Task: estimate the r²SCAN result for triclinic Cs$_4$K$_3$RbCd$_8$Sb$_4$As$_4$ (No. 1).
Answer: mixing enthalpy with respect to P1 CsRbCd$_2$SbAs and P1 CsKCd$_2$SbAs -0.159 meV/atom

Task: estimate the r²SCAN result for ordered Cs0.5K0.125Rb0.375CdSb0.5As0.5 (P1, #1).
Answer: mixing enthalpy with respect to P1 CsRbCd$_2$SbAs and P1 CsKCd$_2$SbAs 0.199 meV/atom